Calculated properties

## reaction MoCp(CO)2(NO)* + O* → Mo(cyclo[CCHCHCHCH])(CO)2(NO)* + OH* on Mo(321)
harmonic transition-state theory on rev-vdW-DF2 results
remark: this method missed its lab check on barriers
log₁₀(k_1/s⁻¹), forward step, per site with θ = 1 for each adsorbed reactant, T = 200 °C: -6.9
log₁₀(k_1/s⁻¹), forward step, per site with θ = 1 for each adsorbed reactant, T = 300 °C: -3.4
log₁₀(k_1/s⁻¹), forward step, per site with θ = 1 for each adsorbed reactant, T = 400 °C: -1.0
lg(k_rev/s⁻¹) at 300 °C, site-normalised, unit coverages: -2.2

## dissociation of adsorbed CH2C(O)CHC(CH2)O into adsorbed CH2C(O)CHC(CH)O and H on O-precovered Ru(0001) (3.9 O atoms per nm²), periodic surface cell of 1.02 square nanometres
harmonic transition-state theory on rev-vdW-DF2 results
remark: this method missed its lab check on clean surfaces' barriers; the layer rearranges into a higher form than its reference, and a lower one may exist
log10 k_fwd (s⁻¹) at 200 °C: 0.6
log10 k_fwd (s⁻¹) at 300 °C: 2.9
log10 k_fwd (s⁻¹) at 400 °C: 4.4
lg(k_rev/s⁻¹) at 300 °C, site-normalised, unit coverages: 10.8